Computed values

RbTcF8 [#129] / r2SCAN / n-type DOS effective mass: 18 mₑ / effective density of states in the conduction band at 300 K: 1.9e+21 cm^-3 / ΔE to next CB: 0.00 eV / m_h*: 31 mₑ / density of states effective mass of holes: 23 mₑ / VB effective density of states at 300 K: 2.8e+21 cm^-3